Simulation summary

When a (110) slab of Pd<sub>2</sub>Sc<sub>3</sub>Mg (space group No. 123) (thickness t = 9.5 Å) is calculated with MACE-MPA-0 (machine-learned potential), the surface energy per unit area is 1.0 J m⁻².